Calculations on the aqueous conversion of [Ca(SO4)(OH)(H2O)5]⁻ (distorted pentagonal bipyramidal, singlet, ligand bound by 1 sulfuryl O) to [Ca(SO4)(OH)(H2O)6]⁻ (dodecahedral, singlet, ligand bound by 1 sulfuryl O) (balanced by liquid water; ligand, in any protonation state: sulfate) with LC-ωPBE-D3(BJ)/SMD//B3LYP-D4 with no outer waters (remark: not checked against measurements) yield a standard ΔG at 25 °C of 12.5 kJ mol⁻¹. With ωB97M-V/SMD//B3LYP-D4 with no outer waters, we obtain for the aqueous conversion of [Sn(C2H4NO2)(OH)(H2O)] (distorted seesaw, singlet, ligand bound by 1 amine N and 1 carboxyl O) to [Sn(C2H4NO2)(OH)] (trigonal pyramidal, singlet, ligand bound by 1 amine N and 1 carboxyl O) (balanced by liquid water; ligand, in any protonation state: glycinate) (remark: not checked against measurements) a standard ΔG at 25 °C of -6.6 kJ mol⁻¹. Calculations on the aqueous conversion of [Zr(C2H3O2)(OH)2(H2O)5]⁺ (dodecahedral, singlet, ligand bound by 1 carboxyl O) to [Zr(C2H3O2)(OH)2(H2O)3]⁺ (octahedral, singlet, ligand bound by 1 carboxyl O) (balanced by liquid water; ligand, in any protonation state: acetate) with r2SCAN-D4/SMD//B3LYP-D4 with no outer waters (remark: not checked against measurements) yield a standard ΔG at 25 °C of -19.1 kJ mol⁻¹. Calculations on the aqueous conversion of [Au(SO4)2(H2O)2]⁻ (square planar, singlet, ligand bound by 2 sulfuryl O) to [Au(HSO4)(SO4)(OH)]⁻ (square planar, singlet, ligand bound by 3 sulfuryl O, protonated at sulfuryl O) (balanced by liquid water; ligand, in any protonation state: sulfate) with LC-ωPBE-D3(BJ)/SMD//B3LYP-D4 with no outer waters (remark: not checked against measurements) yield a standard ΔG at 25 °C of 3.0 kJ mol⁻¹. With PBE0-D3(BJ)/SMD//B3LYP-D4 with no outer waters, we obtain for the aqueous conversion of [Ba(C4H5O6)(H2O)8]⁺ (tricapped trigonal prismatic, singlet, ligand bound by 1 carboxyl O, protonated at alcohol O ×2 and carboxyl O) to [Ba(C4H5O6)(H2O)6]⁺ (tricapped trigonal prismatic, singlet, ligand bound by 2 alcohol OH and 1 carboxyl O, protonated at carboxyl O and coordinated alcohol O ×2) (balanced by liquid water; ligand, in any protonation state: L-tartrate) (remark: not checked against measurements) a standard ΔG at 25 °C of 9.3 kJ mol⁻¹. With LC-ωPBE-D3(BJ)/SMD//B3LYP-D4 with no outer waters, we obtain for the aqueous conversion of [Ge(H3SiO4)2(OH)4]²⁻ (octahedral, singlet, ligand bound by 2 O, protonated at O ×6) to [Ge(H2SiO4)2(OH)2]²⁻ (trigonal bipyramidal, singlet, ligand bound by 3 O, protonated at O ×4) (balanced by liquid water; ligand, in any protonation state: silicate) (remark: not checked against measurements) a standard ΔG at 25 °C of 0.6 kJ mol⁻¹. With ωB97M-V/SMD//B3LYP-D4 with no outer waters, we obtain for the aqueous conversion of [ScF3(OH)(H2O)2]⁻ (distorted octahedral, singlet) to [ScF3(OH)(H2O)]⁻ (trigonal bipyramidal, singlet) (balanced with H2O(l)) (remark: not checked against measurements) a standard ΔG at 25 °C of 7.1 kJ mol⁻¹. With PBE0-D3(BJ)/SMD//B3LYP-D4 with no outer waters, we obtain for the aqueous conversion of [Pt(C10H12N2O8)]²⁻ (square planar, singlet, ligand bound by 2 amine N and 2 carboxyl O) to [Pt(C10H12N2O8)(H2O)]²⁻ (square planar, singlet, ligand bound by 2 amine N and 1 carboxyl O) (balanced by liquid water; ligand, in any protonation state: ethylenediaminetetraacetate) (remark: not checked against measurements) a standard ΔG at 25 °C of 23.2 kJ mol⁻¹. With LC-ωPBE-D3(BJ)/SMD//B3LYP-D4 with no outer waters, we obtain for the aqueous conversion of [In(C5H8NO2)(H2O)4]²⁺ (octahedral, singlet, ligand bound by 1 amine N and 1 carboxyl O) to [In(C5H9NO2)(OH)(H2O)5]²⁺ (pentagonal bipyramidal, singlet, ligand bound by 1 carboxyl O, protonated at amine N) (balanced by liquid water; ligand, in any protonation state: L-prolinate) (remark: not checked against measurements) a standard ΔG at 25 °C of 34.9 kJ mol⁻¹. Calculations on the aqueous conversion of [Cd(C2H7NO)2(H2O)2]²⁺ (octahedral, singlet, ligand bound by 2 alcohol OH and 2 amine N, protonated at coordinated alcohol O ×2) to [Cd(C2H7NO)2(H2O)3]²⁺ (octahedral, singlet, ligand bound by 1 alcohol OH and 2 amine N, protonated at alcohol O and coordinated alcohol O) (balanced by liquid water; ligand, in any protonation state: ethanolamine) with ωB97M-V/SMD//B3LYP-D4 with 12 explicit outer waters and a learned potential's vibrations (remark: not checked against measurements; unsure by about 10 kJ/mol) yield a standard ΔG at 25 °C of 16.0 kJ mol⁻¹. With PBE0-D3(BJ)/SMD//B3LYP-D4 with no outer waters, we obtain for the aqueous conversion of [Fe(C2H4NO2)3] (distorted octahedral, sextet, ligand bound by 3 amine N and 3 carboxyl O) to [Fe(C2H4NO2)2(C2H5NO2)(OH)] (octahedral, sextet, ligand bound by 2 amine N and 3 carboxyl O, protonated at amine N) (balanced by liquid water; ligand, in any protonation state: glycinate) (remark: not checked against measurements) a standard ΔG at 25 °C of 23.2 kJ mol⁻¹. With LC-ωPBE-D3(BJ)/SMD//B3LYP-D4 with no outer waters, we obtain for the aqueous conversion of [In(C2HO4)(H2O)5]²⁺ (octahedral, singlet, ligand bound by 1 carboxyl O, protonated at carboxyl O) to [In(C2HO4)(H2O)6]²⁺ (pentagonal bipyramidal, singlet, ligand bound by 1 carboxyl O, protonated at carboxyl O) (balanced by liquid water; ligand, in any protonation state: oxalate) (remark: not checked against measurements) a standard ΔG at 25 °C of 26.6 kJ mol⁻¹.